Calculated properties

W (110), bare, tetrakis(dimethylamido)hafnium adsorbed on a full inhibitor layer of benzotriazole (bound by benzotriazole → C6H5N3*; 2.0 per nm²), less one molecule per cell,, supercell area of 1.48 nm² by r2SCAN+rVV10 => minimum Hf(molecule)–W(surface) distance 3.04 Å, height of the precursor Hf atom above the topmost heavy atom of the undisturbed layer 0.4 Å, total Bader charge of the adsorbed molecule -0.28 e
Zr(NMe2)4 adsorbed on hydroxylated wurtzite ZnO(10-10), with 3.0 terminal OH, 3.0 bridging OH and 3.0 H2O per nm², coverage 0.75 per nm², reacted: ZrC8H25N4 (with H from the surface, on O), 1 C-H bond opened and 1 N-H bond formed by r2SCAN+rVV10 (remark: not checked against measurements; other products may be lower) => ΔE_ads, reactive, from the gas phase (exothermic < 0) -2.33 eV
amorphous InGaZnO4, O atom (bonded to 2 In and 1 Ga; 3.85 Å from the defect) at an O vacancy (charge +2; the missing O was bonded to 3 In and 1 Ga; nearest metals In at 2.1 Å, Ga at 2.3 Å, In at 2.5 Å, In at 3.0 Å and Ga at 3.3 Å) by LAK on r2SCAN geometries (remark: such values missed their lab check; a learned potential made the glass; includes a lasting rearrangement of the glass) => ¹⁷O C_Q 3.72 MHz
bare Co(0001), tetrakis(dimethylamido)hafnium adsorbed on a full inhibitor layer of acetylacetone (enol) (bound by Hacac → C5H7O2* + ½ H2; 2.7 per nm²), less one molecule per cell,, 1.47 nm² cell by r2SCAN+rVV10 => minimum N(molecule)–Co(surface) distance 2.04 Å, shortest hafnium–oxygen distance, from the molecule to an inhibitor 2.13 Å, height of the precursor Hf atom above the topmost heavy atom of the undisturbed layer 0.8 Å, total Bader charge of the adsorbed molecule 0.10 e
bixbyite-In2O3(001)/a-Al2O3 heterostructure, In atom (bonded to 6 O at 2.15 to 2.33 Å; 1.0 Å into the bixbyite In2O3 from the interface) in a stack by HSE06 ΔSCF (remark: atoms' shifts narrowly missed their lab check; one small model of the interface) => core-level In 3d binding-energy shift (relative to the mean line inside the bixbyite In2O3) 0.41 eV
Ca2MgPt2 in Immm by LAK (remark: not checked against measurements) => specific Sharvin conductance, (001) plane 0.384 ×10¹⁵ S/m², specific Sharvin conductance, (100) plane 0.522 ×10¹⁵ S/m², specific Sharvin conductance, (010) plane 0.553 ×10¹⁵ S/m², specific Sharvin conductance, (110) plane 0.546 ×10¹⁵ S/m², specific Sharvin conductance, (101) plane 0.526 ×10¹⁵ S/m², specific Sharvin conductance, (011) plane 0.521 ×10¹⁵ S/m²
Ru(0001) with no preadsorbed species, band of the skeletal bend at C bonded to two C and N (mixed with the skeletal bend at CH bonded to two C and Ru; the highest in wavenumber of 3 such; one mode per cell) at the reacting site after the step aniline → NHPh* + H* (aniline dissociates at a bond to H), simulation cell of 1.0 nm² by r2SCAN+rVV10 (remark: such values missed their lab check in r2SCAN+rVV10; the product may have lower forms) => harmonic frequency 671 1/cm
initially bare bixbyite In2O3(111) surface after replacement of 6.8 O/nm² with Cl (2 Cl per O replaced), reaction O(surface) + Cl2(g) → 2 Cl(surface) + 1/2 O2(g), cell area 1.78 nm² by rev-vdW-DF2//r2SCAN+rVV10 (remark: not checked against measurements; a rebuilt layer, which a real surface needn't reach) => average reaction energy from zero to this coverage -0.77 eV
pristine (010) facet of Pnma NiSi (smallest lattice constant b), surface Si atom (bonded to 4 Ni and Si, and to Cl of the adsorbate; level with the adsorbate-free surface's top heavy atom; one of 2 alike) beside reacted Si2Cl6 (split into Cl4Si2 (on Ni and Si) and 2 × Cl (on Si)), coverage 0.89 × 10¹⁴ cm⁻² by r2SCAN on r2SCAN+rVV10 geometries (remark: the thin slab distorts; the surface is metastable, as it has a lower form; other products may be lower) => Q_Bader of Si (ground state) 0.77 e, Q_Bader of Si (final state, incl. core-hole charge) -0.03 e, initial-state ΔBE(Si 2p3/2) range across like atoms (max − min) 0.16 eV
a free-standing (110) film of 4 cation layers cut from tetragonal (P42/nmc) Hf0.5Zr0.5O2, indexed on a 3.6 × 3.6 × 5.2 Å cell, Hf and Zr in alternate planes, in-plane lattice relaxed, with areas as cut, bare, held to its symmetry by PBEsol on r2SCAN+rVV10 geometries (remark: not checked against measurements) => E_rel of the parent crystal (reference: bulk monoclinic P21/c) 106.6 meV per cation
bare TiN(100) versus amorphous SiO2 with 4.1 OH per nm², initial uptake of tricarbonyl(trimethylenemethane)ruthenium after the inhibitor butyl(dimethylamino)dimethylsilane (100 Pa; a layer with a one-molecule gap in each cell wherever it stays), precursor pressure of 10 Pa by transition-state theory on optB88-vdW//r2SCAN+rVV10 (no better than guessing on published processes) (remark: r2SCAN+rVV10 missed its lab check on sticking probabilities; first steps on ideal surfaces, not a film's selectivity; one patch of a glass that a learned potential made; the limits are for a further step that takes 1 s or no time; the reference surface relaxed to a lower form; the slab has a lower form; this approach missed its lab check on selectivity; uptake on SiO2 is rough) => lower limit of log10 of the uptake rate on TiN(100) over that on SiO2 at 150 °C 8.3, lower limit of log10 of the uptake rate on TiN(100) over that on SiO2 at 250 °C 4.3, lower limit of log10 of the uptake rate on TiN(100) over that on SiO2 at 350 °C 1.7, upper estimate of the log10 relative uptake rate, TiN (100) versus SiO2, at 150 °C 10.1, upper estimate of the log10 relative uptake rate, TiN (100) versus SiO2, at 250 °C 10.6, upper estimate of the log10 relative uptake rate, TiN (100) versus SiO2, at 350 °C 10.8
PtSi in Pnma, (100) slab, outer planes as cut: Si/Pt2/Si/Si at depths of 0.0/1.0/2.0/2.8 Å, axes: 5.7 × 3.6 × 6.0 Å by r2SCAN+rVV10//rev-vdW-DF2 (remark: not checked against measurements) => surface energy per unit area 1.90 J m⁻²
amorphous In-Ga-Zn oxide (In:Ga:Zn = 1:3:2), O atom (neighbours Ga at 1.82 Å (which has 4 O), Ga at 1.87 Å (5 O), Zn at 2.01 Å (5 O); 3.31 Å from the defect) at an O vacancy (charge +2; the missing O was bonded to 1 In, 1 Ga and 1 Zn; nearest metals In at 2.4 Å, Zn at 2.4 Å, Ga at 3.2 Å, Ga at 3.3 Å and In at 3.4 Å) by LAK ΔSCF on r2SCAN geometries (remark: not checked against measurements; a learned potential made the glass; includes a lasting rearrangement of the glass; without the cell's charged background, about 0.2 eV higher per unit of positive charge) => ΔBE(O 1s) relative to the O mean in the defect-free film -0.51 eV
P42/nmc-phase HfO2 with 50% Zr on the cation sublattice, dopants filling neighbouring cation planes one by one, the planes normal to the c axis of the polar phase, no external stress, supercell composition Hf16Zr16O64 by r2SCAN+rVV10 (remark: not checked against measurements) => BH 202 GPa, polycrystalline shear modulus in the Hill approximation 76 GPa
the reaction CH3NCH2* → CH3NCH* + H* on Al-terminated Al3Ta(110) by harmonic transition-state theory on optB88-vdW//rev-vdW-DF2 (remark: the same calculation in rev-vdW-DF2 missed its lab check on barriers; a lower minimum than the products' lies just after the saddle) => log10 of the backward rate constant in site⁻¹ s⁻¹ at 300 °C and unit coverages 8.1
β-Ga2O3 (C2/m) with Ce on 4.17% of the Ga sites (1.6×10²¹ cm⁻³), periodic array of neutral dopants, site beside 6 O, at the undoped r2SCAN lattice, site symmetry m, no spin-orbit coupling by r²SCAN (remark: not checked against measurements; dopant states pin the Fermi level, so the carrier count is an estimate) => mean energy of the minority-spin Ce f level in the conduction band (above the valence band edge) 5.57 eV, bottom of the minority-spin Ce f level in the conduction band (above the valence band edge) 5.22 eV, top of the minority-spin Ce f level in the conduction band (above the valence band edge) 6.36 eV, filling of the minority-spin Ce f level in the conduction band 0.0 %, share on Ce of the minority-spin Ce f level in the conduction band 84 %